Relaxed structures from a DFT study of an ordered monolayer of the thiol C10H5F17S (R-SH → RS* + H*, R = 1H,1H,2H,2H-perfluorodecyl, H* on a surface anion) on bare α-Al2O3(1-102)

They can include metastable forms, forms that only their symmetry keeps from distorting, and reference structures, such as a clean host or a free molecule. Many lattices were held, and may come from another functional. Learned potentials proposed many of the starting structures, and made any amorphous part.

A slab (48 Al, 30 C, 51 F, 15 H, 72 O and 3 S atoms), relaxed in rev-vdW-DF2 with the first 40 atoms held:
219
Lattice="9.0429 6.7633 0 -8.3691 4.5089 0 0 0 42" pbc="T T F"
O -2.243 2.468 1
O 2.412 2.869 1
O -6.427 4.723 1
O 4.371 4.723 1
O -1.772 5.123 1
O 0.186 6.977 1
O 4.842 7.378 1
O 0.657 9.632 1
Al 1.066 1.7 1.405
Al -3.119 3.955 1.405
Al -0.049 5.21 1.405
Al 3.495 6.209 1.405
Al -4.233 7.464 1.405
Al 6.565 7.464 1.405
Al -0.689 8.464 1.405
Al 2.38 9.718 1.405
O -0.571 0.906 1.92
O -4.756 3.16 1.92
O 0.188 3.405 1.92
O 1.858 5.415 1.92
O -3.996 5.66 1.92
O 6.802 5.66 1.92
O -2.327 7.669 1.92
O 2.618 7.914 1.92
Al -1.3 2.569 2.686
Al 1.979 3.712 2.686
Al -5.485 4.824 2.686
Al 5.314 4.824 2.686
Al -2.206 5.966 2.686
Al 1.129 7.078 2.686
Al 4.408 8.221 2.686
Al 0.223 10.475 2.686
O 1.775 1.754 3.135
O 3.791 3.577 3.135
O -2.41 4.008 3.135
O -0.394 5.831 3.135
O 4.204 6.263 3.135
O 6.22 8.086 3.135
O 0.02 8.517 3.135
O 2.035 10.34 3.135
O -0.718 2.149 4.43
O 1.299 3.978 4.426
O -4.893 4.4 4.433
O -2.879 6.227 4.425
O 7.919 6.235 4.428
O 1.72 6.655 4.437
O 3.736 8.479 4.43
O -2.464 8.917 4.429
Al 1.094 2.049 4.81
Al -3.078 4.311 4.819
Al 0.216 5.435 4.822
Al 3.539 6.568 4.819
Al -3.954 7.689 4.818
Al 6.838 7.694 4.822
Al -0.652 8.813 4.821
Al 2.657 9.932 4.818
O 2.907 2.349 5.525
O -1.276 4.6 5.543
O -7.135 4.852 5.534
O 3.66 4.859 5.537
O 5.344 6.864 5.545
O -0.526 7.101 5.548
O 1.159 9.103 5.526
O -2.956 2.602 5.558
Al 2.165 4.022 6.221
Al -5.331 5.148 6.237
Al 1.289 7.396 6.247
Al 0.408 10.786 6.232
Al -1.166 2.895 6.272
Al 5.47 5.159 6.263
Al -2.018 6.27 6.264
Al 4.609 8.518 6.283
O -1.349 0.972 6.645
O 0.655 2.795 6.591
O -5.525 3.214 6.629
O -3.519 5.059 6.619
O 1.083 5.468 6.644
O 3.102 7.311 6.631
O -3.113 7.726 6.605
O -1.078 9.564 6.608
O 2.757 3.56 7.928
O -5.996 5.455 7.932
O 0.639 7.673 7.935
O 1.042 10.354 7.909
O -1.777 3.187 7.983
O 4.803 5.438 7.952
O -1.448 5.833 7.987
O 5.179 8.091 8.019
Al 1.223 2.349 8.268
Al 4.604 3.498 8.337
Al -2.868 4.633 8.329
Al 3.74 6.884 8.342
Al -0.461 9.117 8.322
Al -2.049 1.257 8.408
Al -6.19 3.429 8.361
Al 0.349 5.763 8.376
O -1.969 8.281 8.963
O -0.179 1.5 9.122
O -4.376 3.815 9.052
O 0.57 4.022 9.142
O 2.251 6.075 9.16
O -3.651 6.295 9.206
O 7.15 6.284 9.176
O 3.013 8.511 9.227
Al 2.41 4.303 9.595
Al -5.23 5.405 9.66
Al 0.668 10.978 9.658
Al 1.349 7.712 9.77
Al -0.959 3.114 9.939
Al 5.672 5.278 9.896
Al -1.793 6.683 9.928
Al 4.839 8.892 9.942
O 4.109 4.306 10.028
O -2.423 2.036 10.078
O -6.63 4.304 10.063
O -0.015 6.523 10.063
O 0.434 9.211 10.061
O 2.242 2.439 10.185
O -2.003 4.718 10.234
O 4.717 6.885 10.295
H 1.528 2.388 10.931
H -2.65 4.475 10.95
H 4.043 6.694 10.979
F 2.174 7.39 11.732
S -2.018 8.255 11.806
H -1.35 0.947 11.928
S -0.006 2.963 12.055
S -4.221 3.095 12.068
H 4.01 3.184 12.107
H 2.424 10.023 12.087
C -0.622 1.345 12.656
H 0.227 0.652 12.766
C -3.542 7.986 12.778
C 3.185 9.873 12.864
F 0.693 8.558 12.963
F 0.307 5.969 13.129
C 1.797 7.808 13.116
H 4.567 4.442 13.237
H -2.962 5.984 13.449
H -5.899 3.975 13.533
F 2.433 5.573 13.611
H 3.834 7.943 13.72
C 2.939 8.584 13.678
F -5.567 6.215 13.768
F 6.37 6.372 13.757
C 1.396 6.456 13.777
H -2.192 2.22 13.863
C -3.307 6.943 13.876
C -1.318 1.562 14.003
C -4.589 6.677 14.638
C 7.262 7.02 14.603
H -2.541 7.292 14.585
H -0.628 2.042 14.717
H 2.67 8.829 14.717
F -0.034 10.674 14.785
F 3.294 3.328 15.207
F -4.152 4.419 15.274
F -0.978 5.433 15.306
C 1.096 6.59 15.318
F 0.422 7.763 15.527
F 0.858 4.246 15.689
C -4.46 5.649 15.804
F 5.49 8.058 15.782
C 0.234 5.434 15.933
F 4.93 5.458 15.891
F -6.857 5.549 15.956
F 2.299 6.663 15.963
C 6.546 7.197 15.974
C 5.99 5.891 16.638
F -3.424 6.05 16.601
F -1.415 9.435 16.62
C -5.726 5.506 16.723
F -1.614 1.024 16.836
F 2.86 9.922 16.755
F -1.69 3.846 17.291
C -0.029 5.567 17.48
F 2.629 2.052 17.588
C -5.769 4.182 17.568
F -0.851 6.637 17.682
F -4.518 3.898 18.022
F 3.605 4.661 18.021
C -0.692 4.288 18.11
F 1.147 5.796 18.129
C 5.522 6.082 18.125
F 0.258 3.313 18.201
F 4.71 7.178 18.179
F 0.494 0.414 18.418
F 0.975 9.071 18.529
F -2.819 8.259 18.581
C 4.757 4.85 18.725
C -6.742 4.269 18.8
F 6.626 6.304 18.897
F -2.434 5.267 19.416
F 2.992 8.834 19.426
C 1.888 9.634 19.376
C -1.298 4.526 19.536
F -2.437 2.41 19.55
F -6.125 4.984 19.785
F 2.249 3.911 20.23
C 4.375 4.999 20.242
C -1.665 3.218 20.312
F -0.399 5.213 20.302
F 3.684 6.165 20.403
F -4.32 7.141 20.462
F -0.537 8.145 20.507
F -0.556 2.545 20.684
C 3.487 3.831 20.793
C 1.273 9.705 20.816
F 0.372 10.73 20.873
F 5.513 5.06 20.992
F 1.382 7.348 21.221
C 0.54 8.403 21.276
F -2.357 3.557 21.423
F 2.273 9.944 21.711
C 3.291 3.834 22.345
F 0.128 8.568 22.553
F 2.381 2.884 22.659
F 2.831 5.032 22.771
F 4.445 3.552 22.985

A slab (48 Al, 30 C, 51 F, 15 H, 72 O and 3 S atoms), relaxed in rev-vdW-DF2 with the first 40 atoms held:
219
Lattice="9.0429 6.7633 0 -8.3691 4.5089 0 0 0 42" pbc="T T F"
O -2.243 2.468 1
O 2.412 2.869 1
O -6.427 4.723 1
O 4.371 4.723 1
O -1.772 5.123 1
O 0.186 6.977 1
O 4.842 7.378 1
O 0.657 9.632 1
Al 1.066 1.7 1.405
Al -3.119 3.955 1.405
Al -0.049 5.21 1.405
Al 3.495 6.209 1.405
Al -4.233 7.464 1.405
Al 6.565 7.464 1.405
Al -0.689 8.464 1.405
Al 2.38 9.718 1.405
O -0.571 0.906 1.92
O -4.756 3.16 1.92
O 0.188 3.405 1.92
O 1.858 5.415 1.92
O -3.996 5.66 1.92
O 6.802 5.66 1.92
O -2.327 7.669 1.92
O 2.618 7.914 1.92
Al -1.3 2.569 2.686
Al 1.979 3.712 2.686
Al -5.485 4.824 2.686
Al 5.314 4.824 2.686
Al -2.206 5.966 2.686
Al 1.129 7.078 2.686
Al 4.408 8.221 2.686
Al 0.223 10.475 2.686
O 1.775 1.754 3.135
O 3.791 3.577 3.135
O -2.41 4.008 3.135
O -0.394 5.831 3.135
O 4.204 6.263 3.135
O 6.22 8.086 3.135
O 0.02 8.517 3.135
O 2.035 10.34 3.135
O -0.718 2.149 4.429
O 1.3 3.978 4.426
O -4.893 4.402 4.432
O -2.879 6.227 4.425
O 7.92 6.235 4.427
O 1.719 6.654 4.437
O 3.736 8.48 4.43
O -2.464 8.916 4.429
Al 1.095 2.05 4.809
Al -3.078 4.312 4.819
Al 0.217 5.434 4.822
Al 3.539 6.568 4.819
Al -3.953 7.689 4.817
Al 6.838 7.694 4.821
Al -0.652 8.812 4.82
Al 2.657 9.933 4.817
O 2.907 2.351 5.526
O -1.276 4.601 5.543
O -7.134 4.853 5.534
O 3.66 4.858 5.538
O 5.344 6.863 5.544
O -0.525 7.101 5.548
O 1.159 9.103 5.525
O -2.957 2.602 5.556
Al 2.166 4.021 6.223
Al -5.33 5.15 6.237
Al 1.289 7.395 6.247
Al 0.407 10.787 6.23
Al -1.168 2.895 6.271
Al 5.469 5.158 6.262
Al -2.016 6.27 6.267
Al 4.608 8.519 6.281
O -1.349 0.972 6.643
O 0.654 2.797 6.591
O -5.525 3.216 6.627
O -3.518 5.06 6.621
O 1.084 5.467 6.646
O 3.102 7.31 6.63
O -3.114 7.725 6.605
O -1.078 9.564 6.606
O 2.755 3.559 7.935
O -5.996 5.461 7.932
O 0.641 7.673 7.935
O 1.041 10.356 7.906
O -1.777 3.186 7.98
O 4.802 5.435 7.951
O -1.444 5.833 7.991
O 5.178 8.091 8.013
Al 1.217 2.351 8.267
Al 4.604 3.497 8.339
Al -2.865 4.632 8.331
Al 3.741 6.883 8.341
Al -0.46 9.119 8.319
Al -2.05 1.259 8.404
Al -6.191 3.432 8.357
Al 0.354 5.759 8.38
O -4.378 3.818 9.049
O -1.967 8.28 8.958
O -0.182 1.5 9.12
O 0.57 4.017 9.156
O 2.253 6.072 9.16
O -3.649 6.295 9.208
O 7.151 6.285 9.171
O 3.013 8.513 9.217
Al 2.413 4.299 9.604
Al -5.23 5.409 9.658
Al 0.666 10.979 9.654
Al 1.354 7.716 9.763
Al 5.673 5.28 9.894
Al -1.785 6.687 9.926
Al 4.832 8.894 9.935
Al -0.959 3.107 9.953
O 4.113 4.301 10.032
O -2.431 2.038 10.071
O -6.631 4.306 10.057
O -0.006 6.524 10.068
O 0.437 9.212 10.057
O 2.242 2.438 10.207
O -1.999 4.717 10.238
O 4.716 6.887 10.285
H 1.528 2.358 10.946
H -2.653 4.469 10.948
H 4.057 6.704 10.984
F 2.282 7.45 11.729
S -1.973 8.301 11.786
H -1.649 1.071 12.03
S -0.057 2.896 12.088
S -4.219 3.082 12.065
H 2.423 10.102 12.085
H 4.051 3.336 12.219
H -0.025 0.513 12.593
C -0.783 1.311 12.668
C -3.429 8.008 12.843
C -5.857 3.187 12.861
F 0.694 8.458 12.934
F 0.53 5.851 13.132
C 1.863 7.82 13.106
H -3.027 5.884 13.206
H 4.793 4.411 13.44
H -5.859 4.077 13.501
F 2.704 5.652 13.562
C 2.899 8.705 13.722
C 1.591 6.433 13.757
C -3.166 6.821 13.775
H 3.817 8.13 13.924
F -5.489 6.355 14.008
C -1.227 1.47 14.128
F 6.001 6.662 14.094
H -1.989 2.262 14.203
H -2.255 6.99 14.371
F -0.303 10.393 14.405
C -4.329 6.621 14.723
C 7.232 6.95 14.68
H 2.478 9.005 14.696
H -0.368 1.756 14.759
F -3.771 4.326 15.087
F 1.301 4.115 15.334
C 1.289 6.512 15.287
F 3.805 3.259 15.457
F 0.39 7.522 15.494
F -0.632 5.142 15.631
C -4.103 5.48 15.761
C 0.703 5.192 15.908
F 2.454 6.83 15.929
F -6.427 4.923 15.997
F -1.892 9.13 16.09
C 7.018 6.966 16.22
F -3.04 5.861 16.53
F 6.352 8.115 16.558
C -5.286 5.134 16.723
F 4.882 6.019 16.738
C 6.219 5.747 16.819
F 8.26 7.005 16.8
F 3.649 9.506 16.85
F 0.021 2.916 17.483
C 0.919 5.131 17.465
C -5.031 3.838 17.591
F -5.489 6.197 17.552
F 2.228 4.834 17.699
F -3.709 3.736 17.892
F 0.639 6.365 17.983
C 0.011 4.084 18.196
F -1.256 4.58 18.221
F -3.23 8.057 18.23
C 6.584 5.456 18.314
F -0.558 9.36 18.34
F -7.117 4.219 18.67
C -5.839 3.823 18.93
F 6.649 6.644 18.982
F 2.223 8.41 18.991
C 5.564 4.534 19.071
F 4.491 5.287 19.447
F 4.373 8.571 19.506
C 3.156 9.178 19.626
F 1.668 3.186 19.676
C 0.439 3.773 19.668
F -5.258 4.711 19.79
F -0.496 1.583 19.894
F -1.398 7.326 19.942
C -2.178 8.372 20.346
F 0.504 4.953 20.354
C -0.517 2.812 20.451
F -1.789 3.263 20.472
F -4.215 7.174 20.684
F -1.396 9.29 20.989
C 2.796 9.266 21.148
F 1.1 7.576 21.332
F 1.791 10.176 21.321
C -3.232 7.832 21.366
F 3.196 6.926 21.488
F -0.069 2.719 21.724
F -5.145 2.917 21.835
C 2.324 7.918 21.782
F -2.334 5.658 21.862
F 4.588 4.374 22.038
C -2.656 6.839 22.429
F -1.557 7.36 23.022
F 2.263 8.063 23.124
F -3.598 6.619 23.373

A slab (48 Al, 30 C, 51 F, 15 H, 72 O and 3 S atoms), relaxed in rev-vdW-DF2 with the first 40 atoms held:
219
Lattice="9.0429 6.7633 0 -8.3691 4.5089 0 0 0 42" pbc="T T F"
O -2.243 2.468 1
O 2.412 2.869 1
O -6.427 4.723 1
O 4.371 4.723 1
O -1.772 5.123 1
O 0.186 6.977 1
O 4.842 7.378 1
O 0.657 9.632 1
Al 1.066 1.7 1.405
Al -3.119 3.955 1.405
Al -0.049 5.21 1.405
Al 3.495 6.209 1.405
Al -4.233 7.464 1.405
Al 6.565 7.464 1.405
Al -0.689 8.464 1.405
Al 2.38 9.718 1.405
O -0.571 0.906 1.92
O -4.756 3.16 1.92
O 0.188 3.405 1.92
O 1.858 5.415 1.92
O -3.996 5.66 1.92
O 6.802 5.66 1.92
O -2.327 7.669 1.92
O 2.618 7.914 1.92
Al -1.3 2.569 2.686
Al 1.979 3.712 2.686
Al -5.485 4.824 2.686
Al 5.314 4.824 2.686
Al -2.206 5.966 2.686
Al 1.129 7.078 2.686
Al 4.408 8.221 2.686
Al 0.223 10.475 2.686
O 1.775 1.754 3.135
O 3.791 3.577 3.135
O -2.41 4.008 3.135
O -0.394 5.831 3.135
O 4.204 6.263 3.135
O 6.22 8.086 3.135
O 0.02 8.517 3.135
O 2.035 10.34 3.135
O -0.71 2.153 4.43
O 1.307 3.978 4.431
O -4.893 4.409 4.425
O -2.874 6.231 4.429
O 7.914 6.231 4.427
O 1.717 6.654 4.438
O 3.73 8.48 4.425
O -2.47 8.906 4.43
Al 1.103 2.055 4.812
Al -3.08 4.304 4.813
Al 0.228 5.436 4.821
Al 3.533 6.565 4.824
Al -3.953 7.69 4.819
Al 6.832 7.692 4.822
Al -0.659 8.809 4.817
Al 2.652 9.938 4.817
O 2.916 2.351 5.536
O -2.954 2.602 5.538
O -1.267 4.604 5.541
O 3.662 4.849 5.545
O -7.142 4.859 5.536
O 5.337 6.853 5.529
O 1.148 9.108 5.531
O -0.52 7.103 5.556
Al 2.177 4.016 6.248
Al -5.332 5.15 6.241
Al -2.016 6.269 6.245
Al 0.401 10.787 6.225
Al -1.148 2.891 6.258
Al 5.443 5.158 6.27
Al 1.291 7.408 6.269
Al 4.593 8.521 6.254
O -1.346 0.972 6.629
O 0.677 2.801 6.61
O -5.541 3.223 6.592
O -3.51 5.056 6.6
O 3.098 7.303 6.637
O -3.092 7.722 6.649
O -1.105 9.561 6.599
O 1.093 5.471 6.651
O -5.975 5.429 7.944
O 5.191 8.127 7.931
O 1.002 10.322 7.92
O -1.77 3.188 7.96
O 2.774 3.561 7.975
O 4.801 5.417 7.966
O -1.413 5.811 7.978
O 0.593 7.695 7.966
Al 1.286 2.336 8.288
Al -6.197 3.466 8.327
Al -2.91 4.569 8.279
Al -0.552 9.14 8.297
Al -2.078 1.282 8.378
Al 4.623 3.532 8.406
Al 0.42 5.725 8.383
Al 3.782 6.911 8.402
O -4.385 3.762 8.983
O -0.178 1.541 9.082
O 2.217 6.056 9.143
O 7.18 6.298 9.138
O -1.966 8.29 9.133
O 2.927 8.563 9.146
O 0.596 4.013 9.188
O -3.618 6.262 9.206
Al 0.647 11.069 9.584
Al 2.433 4.295 9.668
Al -1.754 6.551 9.668
Al 1.395 7.685 9.735
Al -5.172 5.293 9.831
Al -0.943 3.095 9.95
Al 4.815 8.826 9.92
O -6.694 4.295 10.021
Al 5.541 5.501 10.009
O -2.431 2.047 10.074
O 4.133 4.286 10.114
O -0.027 6.568 10.107
O 4.603 7.015 10.114
O 2.267 2.387 10.223
O -1.956 4.707 10.208
O 0.443 9.227 10.177
H 1.565 2.241 10.944
H -0.275 9.201 10.917
H -2.514 4.549 11.012
H -2.742 7.481 11.604
F 2.324 7.667 11.715
S -4.423 3.711 11.764
S 0.007 2.952 12.06
S 6.531 5.169 12.086
H 2.287 10.362 12.247
H -1.997 1.645 12.45
C -2.214 7.926 12.474
H -1.263 7.4 12.64
C -5.855 3.487 12.868
C -1.237 2.1 13.102
C 2.16 7.94 13.125
F 0.91 8.475 13.234
F 1.057 5.847 13.3
F 3.277 5.86 13.35
H 4.172 3.198 13.372
H 8.616 6.868 13.469
H 4.206 8.395 13.498
H -5.84 4.299 13.605
C 3.226 8.89 13.594
H -1.724 2.881 13.704
F -2.583 5.438 13.693
C -3.146 7.772 13.693
C 2.152 6.517 13.765
C -0.591 1.051 14.011
H 0.378 1.405 14.399
H 5.314 4.134 14.362
C -2.766 6.549 14.506
H 3.05 9.039 14.672
F 6.253 7.331 14.825
F -5.043 6.064 14.983
F -1.562 6.781 15.138
C 7.564 7.552 15.21
C 2.122 6.529 15.331
F 2.395 4.168 15.363
F -0.608 9.696 15.381
F -3.985 3.759 15.512
C -3.809 6.144 15.59
F 1.247 7.498 15.732
F 0.377 4.972 15.804
F 3.377 6.856 15.777
F -1.488 1.904 16.032
C 1.709 5.171 15.989
C 8.011 6.34 16.08
C -3.558 4.779 16.326
F 1 10.947 16.272
F -3.853 7.143 16.523
F -2.228 4.625 16.556
F 5.975 6.409 17.317
F 1.176 2.885 17.521
C 2.02 5.121 17.531
F -5.567 5.189 17.549
C 7.319 6.227 17.479
F -1.65 8.43 17.623
F 3.568 9.354 17.573
C -4.313 4.671 17.699
F 3.355 4.895 17.7
F -3.296 2.535 18.019
F 0.466 8.971 18.021
F 1.709 6.331 18.081
C -4.456 3.209 18.248
C -0.829 9.359 18.197
C 1.206 4.013 18.291
F 7.812 7.21 18.289
F -0.071 4.457 18.472
F -3.623 5.408 18.618
F 2.968 2.956 19.506
F 4.281 7.527 19.552
C 1.811 3.651 19.689
C -1.128 9.412 19.738
C -4.759 3.151 19.789
F 6.13 5.668 19.944
F -0.485 7.111 19.872
F 0.521 1.651 19.955
F -2.645 7.602 20.023
F 2.353 8.529 19.99
F -5.652 4.133 20.11
C 3.688 8.538 20.252
F 2.087 4.81 20.362
C -1.389 8.004 20.373
F -0.068 9.99 20.374
F -3.594 3.379 20.465
C 0.892 2.778 20.602
F -0.213 3.453 20.98
F 1.589 2.436 21.71
C 3.872 8.232 21.773
C -1.282 7.992 21.936
F -1.679 5.628 22.002
F 3.129 7.149 22.094
F 5.162 7.967 22.067
F 0.034 7.931 22.287
F -1.823 9.139 22.445
F -3.359 6.942 22.548
F 3.453 9.284 22.515
C -2.019 6.788 22.61
F -1.654 6.721 23.91

A slab (48 Al, 30 C, 51 F, 15 H, 72 O and 3 S atoms), relaxed in rev-vdW-DF2 with the first 40 atoms held:
219
Lattice="-3.5108 13.5266 0 -6.6137 -2.2544 0 0 0 42" pbc="T T F"
O -4.201 0.615 1
O -2.243 2.468 1
O -6.427 4.723 1
O -1.772 5.124 1
O -5.957 7.378 1
O -3.998 9.232 1
O -8.183 11.486 1
O -3.528 11.887 1
Al -5.548 -0.554 1.405
Al -2.478 0.701 1.405
Al -6.663 2.955 1.405
Al -3.119 3.955 1.405
Al -7.303 6.209 1.405
Al -4.233 7.464 1.405
Al -8.418 9.718 1.405
Al -4.874 10.718 1.405
O -0.571 0.906 1.92
O -6.425 1.151 1.92
O -4.756 3.16 1.92
O -3.996 5.66 1.92
O -2.327 7.669 1.92
O -8.181 7.914 1.92
O -6.511 9.924 1.92
O -5.752 12.423 1.92
Al -4.635 1.457 2.686
Al -1.3 2.569 2.686
Al -5.485 4.824 2.686
Al -2.206 5.966 2.686
Al -6.391 8.221 2.686
Al -3.056 9.333 2.686
Al -7.24 11.587 2.686
Al -3.962 12.73 2.686
O -4.839 -0.501 3.135
O -2.823 1.323 3.135
O -7.008 3.577 3.135
O -2.41 4.008 3.135
O -6.594 6.263 3.135
O -4.579 8.086 3.135
O -8.763 10.34 3.135
O -4.165 10.772 3.135
O -5.311 1.723 4.432
O -0.709 2.153 4.434
O -4.898 4.405 4.431
O -2.879 6.23 4.432
O -7.065 8.481 4.428
O -2.468 8.911 4.432
O -6.649 11.164 4.427
O -4.637 12.995 4.429
Al -5.507 -0.201 4.823
Al -2.208 0.931 4.82
Al -6.387 3.183 4.82
Al -3.084 4.306 4.814
Al -7.27 6.561 4.813
Al -3.955 7.692 4.82
Al -8.143 9.942 4.818
Al -4.835 11.066 4.816
O -3.701 0.095 5.532
O -2.952 2.603 5.54
O -1.272 4.608 5.54
O -7.139 4.855 5.542
O -5.456 6.859 5.534
O -4.704 9.358 5.546
O -3.027 11.363 5.532
O -8.894 11.611 5.529
Al -1.137 2.898 6.25
Al -2.011 6.271 6.249
Al -6.201 8.521 6.238
Al -7.09 11.912 6.243
Al -3.774 13.036 6.233
Al -4.454 1.769 6.252
Al -5.347 5.156 6.257
Al -2.905 9.667 6.269
O -5.939 0.543 6.634
O -1.345 0.973 6.633
O -5.524 3.234 6.64
O -3.527 5.062 6.608
O -7.699 7.298 6.616
O -3.087 7.733 6.645
O -7.273 9.976 6.623
O -5.272 11.81 6.604
O -4.231 -1.358 7.919
O -3.846 1.374 7.943
O -1.832 3.215 7.934
O -5.589 8.082 7.946
O -9.786 10.335 7.934
O -8.029 3.576 7.967
O -5.982 5.43 7.963
O -3.56 9.948 7.971
Al -2.981 4.631 8.301
Al -7.089 6.853 8.316
Al -4.687 11.377 8.311
Al -5.258 0.095 8.367
Al -2.066 1.212 8.358
Al -6.166 3.531 8.399
Al -3.759 8.03 8.384
Al -7.947 10.296 8.364
O -6.82 -0.688 9.095
O -1.854 -0.472 9.129
O -8.568 6.051 9.144
O -7.802 8.553 9.126
O -6.147 10.569 9.138
O -6.087 1.806 9.17
O -4.38 3.774 9.174
O -3.614 6.288 9.163
Al -1.04 3.187 9.626
Al -5.95 8.82 9.622
Al -3.528 13.34 9.604
Al -1.75 6.543 9.659
Al -4.203 1.976 9.813
Al -2.738 9.925 9.946
Al -5.157 5.39 10.02
Al -6.985 12.197 9.991
O -4.419 0.187 10.062
O -2.417 2.066 10.081
O -6.66 4.326 10.105
O -4.239 8.823 10.084
O -8.443 11.05 10.061
O -1.943 4.7 10.214
O -6.156 6.985 10.164
O -3.749 11.496 10.171
H -6.835 6.977 10.944
H -4.42 11.497 10.943
H -2.663 4.621 10.965
H -3.278 7.342 11.628
F -4.76 2.265 11.76
H -2.496 0.778 11.915
S -4.207 5.129 12.103
S -8.404 7.39 12.058
H -8.673 9.821 12.064
S -6.069 11.881 12.105
H -4.952 -0.197 12.437
C -3.522 6.765 12.538
C -2.792 0.075 12.708
H -5.386 7.877 12.747
C -8.344 9.077 12.801
C -4.255 0.305 13.124
C -4.596 1.77 13.143
F -6.541 3.222 13.146
H -2.598 6.599 13.112
H -7.309 9.318 13.073
C -4.476 7.658 13.329
H -3.956 8.614 13.508
H -2.129 0.227 13.567
F -6.82 1.093 13.649
F -3.585 2.511 13.652
C -5.978 2.171 13.799
H -3.637 10.972 13.759
F -9.911 11.328 13.848
C -9.236 9.047 14.041
H -4.441 -0.098 14.134
F -6.057 6.301 14.525
C -4.925 7.083 14.665
C -9.404 10.382 14.733
H -8.844 8.325 14.776
F -6.068 9.121 15.055
F -3.949 6.289 15.227
F -8.217 10.899 15.211
C -5.851 2.544 15.317
F -5.049 3.637 15.416
F -7.793 3.922 15.395
F -5.02 12.219 15.408
C -5.256 8.213 15.69
F -1.409 4.032 15.939
C -3.78 12.511 15.934
F -5.25 1.487 15.953
C -7.209 2.868 16.037
F -4.08 8.844 16.008
F -0.401 1.367 16.154
F -7.199 7.287 16.733
F -3.377 11.453 16.701
C -0.416 0.215 16.887
F -2.758 0.657 16.919
C -5.949 7.773 17.02
F -6.699 9.992 17.467
C -7.054 3.258 17.552
F -5.195 6.784 17.574
F -5.968 -2.022 17.746
C -1.757 0.162 17.711
F -6.174 4.292 17.653
F -2.118 7.195 17.767
F -2.776 5.08 17.931
F -5.548 12.391 18.023
C -6.126 8.917 18.079
F -6.548 2.185 18.229
C -1.781 5.96 18.242
F -4.894 9.274 18.55
F -1.087 2.152 18.84
F -8.34 8.566 18.914
C -1.729 0.968 19.049
F -3.657 2.37 18.97
C -7.032 8.516 19.302
F -3.988 0.212 19.369
C -3.164 1.273 19.618
F -6.738 7.24 19.686
C -1.675 6.034 19.805
F -1.031 0.242 19.971
F -4.035 6.293 20.14
F -6.769 10.755 20.104
F -7.121 4.393 20.158
F -2.807 8.119 20.207
F -1.675 4.765 20.303
C -2.839 6.804 20.507
C -6.841 9.463 20.54
F -9.093 10.016 21.099
C -3.171 1.542 21.161
F -5.565 1.631 21.239
F -5.666 9.141 21.16
F -4.486 3.552 21.268
F -2.096 2.315 21.494
C -8 9.365 21.588
C -4.455 2.267 21.68
F -3.077 0.349 21.812
F -2.699 6.665 21.846
F -8.318 8.053 21.793
F -7.177 11.244 22.834
F -4.452 2.251 23.032
C -7.664 9.991 22.981
F -6.758 9.243 23.647
F -8.797 10.048 23.718
